DFT results

amorphous InGaZnO4 with a surface OH density of 6.9 nm⁻², reaction O-H* + SiHCl3 → O-SiHCl2* + HCl (first ligand exchange), simulation cell of area 1.16 nm² by r²SCAN+rVV10 (remark: one patch of a glass that a learned potential made; other bonds change too) => vibrational zero-point contribution to the energy barrier from the adsorbed state -0.01 eV
β-Si3N4(0001) with a mixed termination of 6.0 NH2 nm⁻² and 6.0 NH nm⁻², etch step (*N)2(*NH)SiH + H2O(g) → (*N)2SiH(OH)···*NH2 (H2O adding across the Si-N back bond (to *NH)), in-plane cell area of 1.50 nm² by r²SCAN+rVV10 => zero-point energy term ΔZPE in the reaction barrier from the adsorbed state -0.07 eV, zero-point vibrational energy (ZPVE) contribution to the transition state energy relative to isolated reactants 0.01 eV, zero-point energy correction to the adsorption energy prior to reaction 0.08 eV, vibrational zero-point correction to the product energy with respect to the infinitely separated reactants 0.16 eV
chlorine-passivated Si0.5Ge0.5(100)-2×1 surface with a single Cl bonded to every dimer atom, etch step (*Ge)2(*GeCl)SiCl + HCl(g) → (*Ge)2SiCl2 + *GeHCl (HCl breaking the Si-Ge dimer bond), Si site with initial bond lengths Si-Cl 2.04 Å and Si-Ge 2.38, 2.39, 2.46 Å, breaking the 2.46 Å bond, 1.22 nm² cell by r²SCAN+rVV10 (remark: one random arrangement of the alloy) => zero-point energy term ΔZPE in the reaction barrier from the adsorbed state -0.07 eV, zero-point vibrational energy (ZPVE) contribution to the transition state energy relative to isolated reactants -0.04 eV, zero-point energy correction to the adsorption energy prior to reaction 0.03 eV, vibrational zero-point correction to the product energy with respect to the infinitely separated reactants 0.06 eV
F-terminated Si(100)-(2×1), one F per dimer atom, etch step (*Si)2(*SiF)GeF + HF(g) → (*Si)2GeF2 + *SiHF (HF breaking the Ge-Si dimer bond; Ge in place of the reacting Si atom), cell area 1.18 nm² by r²SCAN+rVV10 => difference in zero-point energy between the transition state and the adsorbed state (TS minus adsorbed) -0.09 eV, ZPE correction to ETS (referenced to separated reactants) -0.01 eV, ZPE correction to the adsorption energy before reaction 0.08 eV, zero-point contribution to the reaction energy, referenced to the separated reactants and taken to the product 0.02 eV
amorphous HfO2 surface with an F coverage of 6.7 nm⁻², ligand transfer F* + Al(CH3)3 → CH3* + AlF(CH3)2, which hands CH3 to a top Hf atom (originally bonded to 5 F and 1 O), cell area 1.19 nm² by r²SCAN+rVV10 (remark: one patch of a glass that a learned potential made; the surface is metastable, as it has a lower form) => difference in zero-point energy between the transition state and the adsorbed state (TS minus adsorbed) -0.02 eV, ZPE correction to ETS (referenced to separated reactants) 0.06 eV, ZPE correction to the adsorption energy before reaction 0.08 eV, zero-point vibrational energy correction to the overall reaction energy, separated reactants to separated products 0.01 eV
GaP(110) surface without adsorbates, reaction Te (adatom) + P (top layer) → Te (top layer) + P (adatom) (an adatom's exchange into the top layer), surface supercell of 1.25 nm² by r²SCAN+rVV10 => E_ZPE(TS) − E_ZPE(initial state) -0.03 eV, ZPE contribution to the reaction energy ΔE -0.01 eV
clean Si(001)-(2×1) with a single subsurface Ga dopant atom just under the site, reaction AsH3(g) → AsH2* + H* (dissociative adsorption) at the two atoms of one dimer (bare Si and bare Si), surface supercell of 2.36 nm² by r²SCAN+rVV10 (remark: the adsorbed state is at another site) => ZPE shift of the forward reaction barrier, from the adsorbed state -0.08 eV, ZPE correction to the adsorption energy of the unreacted adsorbed state 0.07 eV
Ru(0001) with an ordered (2×2) adlayer of hcp-site O at θ = 1/4, reaction Pt(MeCp)Me3 → Pt(MeCp)Me2* + Me* (dissociative adsorption), surface supercell of 1.01 nm² by r²SCAN+rVV10 => ZPE shift of the forward reaction barrier, from the adsorbed state -0.10 eV, zero-point vibrational energy (ZPVE) correction to the TS energy, relative to the separated reactants -0.10 eV, ZPE correction to the adsorption energy of the unreacted adsorbed state 0.00 eV, ΔE_ZPE of the product state, referenced to the separated reactants -0.05 eV
fluorinated α-Al2O3(0001), with 15.3 F per nm², ligand transfer F* + Si(CH3)3(NMe2) → NMe2* + SiF(CH3)3, which hands NMe2 to a top Al atom (originally bonded to 3 O and 3 F), 1.37 nm² cell by r²SCAN+rVV10 => difference in zero-point energy between the transition state and the adsorbed state (TS minus adsorbed) -0.03 eV, ZPE correction to ETS (referenced to separated reactants) -0.03 eV, ZPE correction to the adsorption energy before reaction 0 eV
amorphous SiO2 with 4.1 OH per nm², etch step (*O)3SiF + HCl(g) → (*O)2SiClF + *OH (HCl breaking the Si-O back bond), at a site where one Si atom starts bonded to F at 1.59, O at 1.60, O at 1.63, O at 1.63 Å, 1.45 nm² cell by r²SCAN+rVV10 (remark: one patch of a glass that a learned potential made; one site of one small amorphous model; the reference surface relaxed to a lower form; the surface is metastable, as it has a lower form) => difference in zero-point energy between the transition state and the adsorbed state (TS minus adsorbed) 0.02 eV, ZPE correction to ETS (referenced to separated reactants) 0.07 eV, ZPE correction to the adsorption energy before reaction 0.05 eV, zero-point contribution to the reaction energy, referenced to the separated reactants and taken to the product 0.11 eV
amorphous Si2N2O with 1.7 NH2, 3.4 OH and 3.4 NH per nm², reaction NH2* + H2O2 → OOH* + NH3 (surface group's replacement), surface supercell of 1.18 nm² by r²SCAN+rVV10 (remark: one patch of a glass that a learned potential made) => ZPE shift of the forward reaction barrier, from the adsorbed state 0.05 eV, zero-point vibrational energy (ZPVE) correction to the TS energy, relative to the separated reactants 0.13 eV, ZPE correction to the adsorption energy of the unreacted adsorbed state 0.09 eV
GaN(000-1) with adsorbed H, reaction SiH4(g) + H* → SiH3* + H2(g) (exchange with a surface group; the molecule's H atom bonds to the surface group's H atom, and the rest of the molecule stays on the surface) at a surface N atom, 0.75 ML H coverage, 1.05 nm² surface cell by r²SCAN+rVV10 => ZPE shift of the forward reaction barrier, from the adsorbed state -0.15 eV, zero-point vibrational energy (ZPVE) correction to the TS energy, relative to the separated reactants -0.08 eV, ZPE correction to the adsorption energy of the unreacted adsorbed state 0.06 eV, zero-point vibrational energy (ZPVE) correction to the reaction energy between separated reactants and separated products -0.17 eV
(001)-(2×1) surface of Ge, clean away from the reaction site, reaction C2H5* → H* + C2H4(g) (β-hydride elimination; the group's β H atom goes to a surface Ge atom that is two bonds from its site) at the two atoms of one dimer (Ge-C2H5 and Ge-H), surface supercell of 2.56 nm² by r²SCAN+rVV10 => E_ZPE(TS) − E_ZPE(initial state) -0.18 eV, zero-point correction to ΔE_rxn, to the separated products -0.19 eV
otherwise clean Ge(001)-2×1, with one B atom as the first atom's partner in its dimer, reaction Cl* + H* → HCl(g) (recombinative desorption) at neighbouring atoms of two dimers in one row (Ge-Cl and Ge-H), 2.56 nm² cell by r²SCAN+rVV10 => E_ZPE(TS) − E_ZPE(initial state) -0.09 eV, zero-point correction to ΔE_rxn, to the separated products -0.06 eV
clean GaP(110), reaction Mg(C5H5)2(g) → MgC5H5* + C5H5* (dissociative adsorption; MgC5H5 goes to the P atom and C5H5 to the Ga atom) at two bonded surface atoms (bare Ga and bare P), 1.25 nm² cell by r²SCAN+rVV10 (remark: the saddle covers only part of the step) => ZPE shift of the forward reaction barrier, from the adsorbed state -0.03 eV, zero-point vibrational energy (ZPVE) correction to the TS energy, relative to the separated reactants -0.03 eV
clean Al0.25Ga0.75N(10-10), reaction NH3(g) → NH2* + H* (dissociative adsorption; NH2 goes to the Ga atom and H to the N atom) at two bonded surface atoms (bare Ga and bare N), 1.29 nm² cell by r²SCAN+rVV10 (remark: one random arrangement of the alloy; the adsorbed state is at another site) => ZPE shift of the forward reaction barrier, from the adsorbed state -0.15 eV, ZPE correction to the adsorption energy of the unreacted adsorbed state 0.12 eV